According to r2SCAN+rVV10 with PBEsol's Born charges and ε∞, rocksalt MgO with 8 Mg replaced by Zn in a supercell of 16 formula units (one quasi-random cell, stress-free, space group P1, pseudocubic axes a ≤ b ≤ c, single domain at 0 K and fixed strain) (remark: this method missed its lab check; r2SCAN+rVV10 misses the rise in permittivity seen in real (Be,Mg)O films) has a lowest eigenvalue of ε(0) of 14.4, a second-largest principal static dielectric constant of 14.8 and a largest eigenvalue of the static dielectric tensor of 16.0.
According to ωB97X-D3(BJ), gaseous Sc(Me-amd)2(NH2NH) (Me-amd: N,N'-dimethylacetamidinate) has a net dipole moment of 1.69 D.
According to HISS, an interfacial O-vacancy–2H complex at the Al2O3/GaAs(001) interface with Ga termination (0.1 Å into the amorphous Al2O3 from interface 1, the upper cation-terminated (001) face of GaAs against Al2O3) (remark: one site in one model; one charge is only metastable; includes a wider rearrangement of the stack; the same calculation in HSE06 missed its lab check) has an ε(+2/+1) − E_VBM, GaAs of 1.91 eV.
According to RPBE//r2SCAN+rVV10, the reaction O(surface) + Br2(g) → 2 Br(surface) + 1/2 O2(g) on hexagonal La2O3 (0001), bare before modification, with 5.8 O/nm² substituted by 2 Br each (1.20 nm² cell) (remark: not checked against measurements; a rebuilt layer, which a real surface needn't reach) has a mean energy change of the reaction on going from zero to this coverage of -0.97 eV.
At the HSE06 level, the Si-Sr pair (Si_{Hf}–Sr_{Hf}) in monoclinic hafnium dioxide (in its lowest form at each charge) (remark: not checked against measurements) shows a lowest principal value of the force dipole tensor at defect charge q = -2, Fermi level at the top of the valence band (positive when it dilates the crystal) of 0.4 eV, a median eigenvalue of Pij for q = -2 and EF = Ev (positive = lattice expansion) of 18.7 eV and a P1 in the -2 charge state for EF = Ev (elastic dipole principal values ordered P1 ≥ P2 ≥ P3, positive for dilatation of the crystal) of 25.9 eV.
According to r2SCAN with a full core hole, an O atom (neighbours Ga at 1.85 Å (which has 4 O), Ga at 1.88 Å (4 O), In at 2.20 Å (5 O)) in amorphous 3:2:1 indium-gallium-zinc oxide (defect-free, quenched sample 6, 1 eV broadening, energy scale calibrated to ZnO's measured peak) (remark: such values missed their lab check; a learned potential made the glass) has a photon energy at which the O K-edge absorption cross section first reaches 0.25 Mb of 532.35 eV, a centre of gravity of the oxygen K-edge X-ray absorption spectrum over 528–548 eV of 538.57 eV, an O K-edge XAS peak position (1st of 2 peaks) of 535.2 eV and an energy of the 2nd of 2 peaks in the O K-edge XANES of 545.2 eV.
At the B3LYP-D4/C-PCM level, the second transition state in the aqueous cleavage of the Si-N bond of Si(NHSiH3)(NH2)2-NH2 (a cluster model of silicon nitride) by HO2⁻ (keeping its O-O bond) (3 further explicit waters, etchant at 1 mol/L, associative path; at this point: H transfer) shows a Si–N distance to the leaving group of 1.900 Å and a modulus of the imaginary frequency ωi of 1051 cm⁻¹.
According to r2SCAN on r2SCAN+rVV10 geometries, a surface Co atom (bonded to 9 Co, and to Br of the adsorbate; level with the adsorbate-free surface's top heavy atom; one of 6 alike) beside intact adsorbed HfBr4 on adsorbate-free Co(0001) (coverage 1.19 per nm²) has a Q_Bader of Co (ground state) of 0.06 e, a Bader atomic charge q(Co) in the core-hole final state, hole charge counted of -0.05 e, a local spin moment ms(Co) in the ground state of 1.83 μ_B and a spin magnetic moment localised on the cobalt site with the core-level vacancy present of 0.51 μ_B.
According to HSE06-D3(BJ)//r2SCAN+rVV10, the reaction Mg(PF3)* + PF3(g) → Mg(PF3)2* at a top Mg atom (originally bonded to 5 Cl) on MgCl2(10-14) surface (1.56 nm² cell) (remark: not checked against measurements; a state may be metastable) has an energy of reaction for ligand uptake of 0.57 eV.
According to r2SCAN, a Σ5 (001) twist bicrystal of bcc W with Si at the interface (substituting for W, 1.99 solute atoms per nm²) has a d_min(Si-W) of 2.61 Å, a Bader charge of the Si solute of -0.48 e and a solute-induced expansion normal to the boundary (relative to the clean boundary) of 0.00 Å.
According to r2SCAN with HSE06 band edges, an Ag-for-Ti substitution (Ag_{Ti}) in cubic strontium titanium oxide (Pm-3m, cubic) has an upper limit of the stable charge-state range of 1 e and a lowest stable charge state q of -3 e.
At the r2SCAN+rVV10//rev-vdW-DF2 level, the reaction Sc(N(CH3)2)3* → Sc(N(CH3)2)2* + N(CH3)2* on Al/Sc-terminated Al3Sc(111) precovered with 3.4 N(CH3)2 per nm² (2.03 nm² cell) (remark: the same calculation in rev-vdW-DF2 missed its lab check on clean surfaces' barriers; the layer rearranges into a higher form than its reference, and a lower one may exist; an adsorbed state may be short-lived) shows an activation barrier relative to the adsorbed reactant of 1.21 eV.
At the PBEsol ΔSCF on r2SCAN+rVV10 geometries level, an O atom (bonded to C, and to Ta of the surface; O-C 1.28 Å, O-surface Ta 2.11 Å; one of 2 alike) of intact adsorbed W(CO)6 on clean, distorted cubic TaN(100) surface (coverage 0.65 per nm²) (remark: its lab check passed, but had no case like this; the thin slab distorts; the surface is metastable, as it has a lower form; a lower magnetic state wasn't used; the slab is probably too thin, so it may be 0.4 eV off) shows an O 1s binding energy (referenced to the Fermi level, calibrated to one measured line) of 531.80 eV.
According to HSE06+D3(BJ), the hydrogen interstitial (H_i) in the vicinity of the monolayer MoS2/a-HfO2 interface (0.4 Å into the monolayer MoS2 from interface 2, bonded to 1 O at charge +1, bonded to 1 S at charge -1) (remark: one site in one model; a metastable level; this method missed its lab check) has a vertical level for charge 0 → -1 above the VBM of monolayer MoS2 of 1.97 eV, an energy gained by relaxing the defect in charge state -1 from the geometry of charge state 0 of 0.25 eV and a total mass-weighted displacement, 0/-1 of 1.9 amu^½ Å.
According to HISS, a-Ga-Sn-Zn-O (Ga:Sn:Zn = 1:2:4) containing an H_i defect (remark: a learned potential made the glass; not checked against measurements) has a s.d. over sites of ΔE(hydride → OH next to two trapped electrons) for q = -1 of 0.47 eV.
According to r2SCAN + harmonic transition-state theory, I interstitial migration in cubic platinum dialuminide (PtAl2) (Fm-3m, cubic) (at rest I takes a site of Pt and pushes that atom out, under 1 bar each of HI and H2, as if the solution stayed dilute and no compound formed) (remark: not checked against measurements; the lowest interstitial has a host atom off its site, which may take a high barrier to reach; in the undisturbed crystal it would dissolve less, bind to vacancies much more strongly and perhaps move faster) has a common logarithm of the permeability coefficient in atoms per metre per second at 100 °C of -49.9, a common logarithm of the permeability coefficient in atoms per metre per second at 400 °C of -19.6 and a common logarithm of the permeability coefficient in atoms per metre per second at 800 °C of -5.6.
According to HSE06-D3(BJ)//r2SCAN+rVV10, the etch step (*Si)2(*SiF)SiF + NF3(g) → (*Si)(*SiF)SiF2 + *Si(NF2) (NF3 breaking the Si-Si back bond) on Si(100)-(2×1), with one F on each dimer atom (1.18 nm² cell) (remark: r2SCAN+rVV10 missed its lab check on barriers; a lower path may exist; other bonds change too) has an activation energy Ea with respect to the adsorbed reactant state of 0.87 eV, a barrier height relative to the separated reactants of 0.75 eV, a reverse barrier of 2.21 eV and an Ea,overall (largest value of later-state energy minus earlier-state energy) of 0.87 eV.
At the HSE06 at r2SCAN's lattice level, Be on Al's site next to interstitial H in zinc-blende AlAs (F-43m) (charge 0, C3v symmetry, local vibrational mode: the 2nd highest of 5, 2-fold degenerate) shows a harmonic wavenumber for a supercell of 64 lattice sites with single-k-point sampling of 559 cm⁻¹.
According to RPBE//r2SCAN+rVV10, the etch step F2(g) → F (on a further Ge and a further Ge) + F (on the site's own Ge), with the surface's Ge-Ge parted (the first reaction of F2 near the Ge-Si back bond of (*Ge)(*Si)GeF2; once the site has reacted with 1 F2) on Si0.5Ge0.5(100)-(2×1):F (one F per dimer atom) (at a site with one Ge that starts bonded to F at 1.72, F at 1.78, Si at 2.40 and Ge at 2.43 Å, 1.22 nm² cell) (remark: not checked against measurements; one random arrangement of the alloy) has an adsorption energy E_ads before reaction (negative = exothermic) of 0.24 eV and an energy of the product state with respect to the non-interacting reactants of -4.05 eV.
According to HSE06 on r2SCAN+rVV10 geometries, polar orthorhombic (Pca21) Hf0.5Zr0.5O2 with Al on 6.25% of the cation sites and Ta on 6.25% of the cation sites (clamped to the polar phase's (001) plane at -2% biaxial strain, in its own lowest orientation, one quasi-random Hf14Zr14Al2Ta2O64 cell) (remark: not checked against measurements) has a calculated VBM–CBM gap (counting any defect levels) of 5.33 eV.
At the rev-vdW-DF2 level, the AbA/CaC/BcB/CbC/BcB stacking of 5-layer WSe2 (sites lettered from the bottom, anions in capitals) (remark: not checked against measurements; sensitive to the choice of valence shells) shows an interlayer adhesion energy per interface of 22.79 meV Å⁻².
At the ωB97M-V/SMD//B3LYP-D4 level, the third intermediate in the aqueous cleavage of the Si-N bond of SiF3-N(SiH3)2 (a cluster model of silicon nitride) by F⁻ (2 further explicit waters, etchant at 1 mol/L, associative path; at this point: adduct) shows a WBI of the Si–N bond to the leaving group of 0.35, an IAO partial charge of the central Si of 1.96 e, a leaving N atom charge (IAO) of -1.10 e and a Si-O WBO (newly formed bond) of 0.56.
According to rev-vdW-DF2, a single Hf adatom on bare α-Al2O3(0001) (remark: the same calculation in r2SCAN+rVV10 missed its lab check on barriers; the adatom is metastable, as it's lower once it enters or rearranges the surface; it may sink or react before it hops; assumes that the spin changes freely along the path) has a hopping diffusion barrier E_hop along the lowest-barrier direction of 1.488 eV.
According to RPBE//rev-vdW-DF2, the SiH4* + Cl* → SiH3* + HCl* step on Si-terminated TaSi2(10-12) bearing a Cl precoverage of 9.2 atoms per nm² (1.53 nm² cell) (remark: not checked against measurements; the surface itself rearranges; an adsorbed state may be short-lived; the layer rearranges into a higher form than its reference, and a lower one may exist; the layer has a lower arrangement that the search missed; may include a further rebuilding of the surface; the layer is metastable) has an energy of reaction with all species adsorbed separately of 1.07 eV.